Computed values

When the Va_Nb⁰ defect in tetragonal Be12 Nb1 in No. 139 (52-site supercell) is calculated with MS-PBEl, the DOS within ~0.4 eV of EF is 0.184 states/eV per atom.